ordered Ba0.5Sr0.5TiO3 [P4/mmm], uniaxially strained by +1.2% along [100] by r²SCAN (remark: doubtful) -> hole mass (harmonic mean over directions) 1.191 m_e
ordered Na0.5Li0.5NbO3 [R3], uniaxially strained by -1.6% along [0001] by GLLB-SC -> hole mass (harmonic mean over directions) 3.823 m_e
MgZn2S2Te [Imm2] by r2SCAN+D3(BJ) -> hole mass (harmonic mean over directions) 0.613 m_e
PbCdS2 [P3m1], constrained to the PbCdSe2 lattice by rSCAN (remark: doubtful) -> hole mass (harmonic mean over directions) 0.907 m_e
α-Cd3TeO6, biaxial ε∥ = -1%, (001) plane by GGA-PBEsol (remark: doubtful) -> hole mass (harmonic mean over directions) 2.362 m_e
KAlF4 [I-4m2] by PBE+SOC -> hole mass (harmonic mean over directions) 4.059 m_e
CdMn2O4 [Fddd] by revPBE (remark: doubtful) -> hole mass (harmonic mean over directions) 1.898 m_e
ordered W0.5Mo0.5SeTe [P3m1] by GLLB-SC -> hole mass (harmonic mean over directions) 1.054 m_e
ScBaPI2 [P-6m2], pressurized to 6 GPa by GGA-PBE -> hole mass (harmonic mean over directions) 0.192 m_e
LiInSe2 [Pna2_1] by r2SCAN+rVV10 -> hole mass (harmonic mean over directions) 0.649 m_e
ordered K0.5Li0.5NbO3 [R3] by WC (remark: doubtful) -> hole mass (harmonic mean over directions) 2.182 m_e
ZrGeO4 [Cmmm] by GGA-PBE -> hole mass (harmonic mean over directions) 1.738 m_e
Y3In2N5 [R-3m] by GGA-PBEsol -> hole mass (harmonic mean over directions) 0.432 m_e
ordered MoS1.5Se0.5 [Pmm2] by r2SCAN+rVV10 -> hole mass (harmonic mean over directions) 0.731 m_e
Ba2InSbSe5 [Cmc2_1], biaxial ε∥ = -3%, (001) plane by LDA -> hole mass (harmonic mean over directions) 0.539 m_e, energy relative to the unstrained cell 10.26 meV/atom, mean in-plane stress, positive in tension -1.899 GPa
ordered Ge0.5Sn2.5N4 [F-43m], uniaxially strained by +1.5% along [001] by GGA-PBEsol (remark: doubtful: the gap is so narrow that the bands may be inverted) -> hole mass (harmonic mean over directions) 0.753 m_e
CaGe2SiS5 [Cm] by rSCAN -> hole mass (harmonic mean over directions) 0.446 m_e
Li2NbBiO6 [R3] by GGA-PBE -> hole mass (harmonic mean over directions) 2.215 m_e
Ba2ZrSnO6 [P4/mmm], uniaxially strained by +3% along [001] by GGA-PBEsol (remark: doubtful) -> hole mass (harmonic mean over directions) 1.455 m_e
ordered AlTe0.5Se0.5 [R3m] by LDA -> hole mass (harmonic mean over directions) 0.299 m_e, shear modulus (Hill average) 16.78 GPa, Young's modulus (Hill average) 42.16 GPa, elastic constant C11 86.94 GPa, elastic constant C12 22.45 GPa
ordered AlTe0.25Se0.25S0.5 [P3m1] by PBE+D3(BJ) -> hole mass (harmonic mean over directions) 0.302 m_e, shear modulus (Hill average) 19.30 GPa, Young's modulus (Hill average) 47.92 GPa, elastic constant C11 95.59 GPa, elastic constant C12 25.41 GPa
calcite CaCO3 [R-3c], sheared by +2.25% between the [1-100] and [0001] axes by GGA-PBE (remark: doubtful) -> hole mass (harmonic mean over directions) 2.639 m_e
ordered Ge0.5Si2.5N4 [Pm], uniaxially strained by +2% along [010] by r²SCAN -> hole mass (harmonic mean over directions) 1.025 m_e, uniaxial stress, positive in tension 9.898 GPa
PbAs2S2Te2 [R-3m] by LDA (remark: doubtful: the gap is so narrow that the bands may be inverted) -> hole mass (harmonic mean over directions) 0.117 m_e
Si3GeN4SeO [P1], +1.5% biaxial strain in the (100) plane, other dimensions held by PBE+D3(BJ) (remark: doubtful) -> hole mass (harmonic mean over directions) 3.112 m_e
SrSnTi2O6 [P4mm] by PBE+U (remark: doubtful) -> hole mass (harmonic mean over directions) 0.843 m_e
SrSnO2 [P21/m], +1.5% shear strain between [001] and [010] by GGA-PBE -> hole mass (harmonic mean over directions) 2.832 m_e
Mg3Al2N4 [C2/c], +1.2% uniaxial strain along [100] by r²SCAN (remark: doubtful) -> hole mass (harmonic mean over directions) 0.818 m_e
Li4NH [I4_1/a], (100)-plane biaxial strain: +2%, cell clamped out of plane by revPBE+D3(BJ) -> hole mass (harmonic mean over directions) 2.573 m_e
Nb2SnO6 [P-3m1] by GGA-PBEsol -> hole mass (harmonic mean over directions) 1.589 m_e
Cs2FeGaS4 [C2], biaxial ε∥ = +3%, (001) plane by WC (remark: doubtful) -> hole mass (harmonic mean over directions) 2.954 m_e
Ga3Se2S [Cm] by PBE+D3(BJ) -> hole mass (harmonic mean over directions) 0.275 m_e